{"formula": "GaBP₂", "sg": "R3m", "case": "uniaxial strain ∥ [1-100]: +1.5%", "xc": "PET-MAD-S 1.6+D3(BJ) (machine-learned potential)", "strain energy [meV/atom]": 2.029, "uniaxial stress σ (positive in tension) [GPa]": 2.789}
{"formula": "Pb3O4", "sg": "Pbam", "case": "+4.5% uniaxial strain along [010], other dimensions held", "xc": "PBEsol", "strain energy [meV/atom]": 8.156, "uniaxial stress σ (positive in tension) [GPa]": 3.205}